Simulation summary

## monoclinic WSnPt2S8 (C2/m, no. 12)
PET-OMat-S (machine-learned potential) results
remark: without LO-TO splitting
highest optical phonon frequency at Γ: 332 cm^-1

## trigonal MoCrGaC (P-3m1, no. 164)
DFT (PBEsol) results
remark: without LO-TO splitting
highest optical phonon frequency at Γ: 696 cm^-1

## tetragonal CoVAl (I4mm, no. 107)
MACE-MPA-0 (machine-learned potential) results
remark: without LO-TO splitting
highest optical phonon frequency at Γ: 325 cm^-1

## Pb5Se4Te (P63/mmc)
GFN1-xTB (tight binding) results
remark: without LO-TO splitting
highest optical phonon frequency at Γ: 188 cm^-1

## HgInPTe (R3m)
PET-OMat-S (machine-learned potential) results
remark: without LO-TO splitting
highest optical phonon frequency at Γ: 275 cm^-1

## MnPd2Pt9 (P4/mmm)
MACE-MPA-0 (machine-learned potential) results
remark: without LO-TO splitting
highest optical phonon frequency at Γ: 197 cm^-1

## tetragonal LaReIn5 (P4/mmm, no. 123)
MACE-MPA-0 (machine-learned potential) results
remark: without LO-TO splitting
highest optical phonon frequency at Γ: 156 cm^-1

## Cd2PtSSe2 (P-3m1)
PET-OMAD-S (machine-learned potential) results
remark: without LO-TO splitting
highest optical phonon frequency at Γ: 190 cm^-1

## monoclinic Rb2PbCl4 (C2/m, no. 12)
PET-OMat-S (machine-learned potential) results
remark: doubtful: it relaxed to a cell whose proportions differ from the given one's by over 8%; without LO-TO splitting
highest optical phonon frequency at Γ: 202 cm^-1

## tetragonal Sc4Sb2PSe (P4/mmm, no. 123)
DFT (PBEsol) results
remark: without LO-TO splitting
highest optical phonon frequency at Γ: 283 cm^-1

## tetragonal TaTi5Co2 (P-4m2, no. 115)
r2SCAN meta-GGA results
remark: without LO-TO splitting
highest optical phonon frequency at Γ: 320 cm^-1

## trigonal Mg3Pd4Cd2 (P-3m1, no. 164)
MACE-MPA-0 (machine-learned potential) results
remark: without LO-TO splitting
highest optical phonon frequency at Γ: 253 cm^-1

## tetragonal Sc2Ni11AuIn2 (I4/mmm, no. 139)
PET-OMat-S (machine-learned potential) results
remark: without LO-TO splitting
highest optical phonon frequency at Γ: 294 cm^-1

## rhombohedral YAlB2O6 (R-3, no. 148)
MACE-MPA-0+D3(BJ) (machine-learned potential) results
remark: without LO-TO splitting
highest optical phonon frequency at Γ: 1211 cm^-1

## hexagonal Y2TiAg6 (P6/mmm, no. 191)
MACE-MPA-0 (machine-learned potential) results
remark: without LO-TO splitting
highest optical phonon frequency at Γ: 180 cm^-1

## tetragonal FeCu (P4/mmm, no. 123)
DFT (PBEsol) results
remark: without LO-TO splitting
highest optical phonon frequency at Γ: 285 cm^-1